Computed values

Q: What does r2SCAN on HSE06 geometries give for the Pd_Al defect in wurtzite AlN (charge +1, spin 1, about C3v symmetry, nucleus: N with 4 Al at 1.87 to 1.90 Å, 4.79 Å from the atom with the most spin, mean of 6 alike) (remark: in a test radical the isotropic part was over 25% off the all-electron value)?
A: The a_iso(¹⁴N) is 1.48 MHz and the ¹⁴N dipolar HFCC A_dip (A∥ = A_iso + 2A_dip) is 0.67 MHz.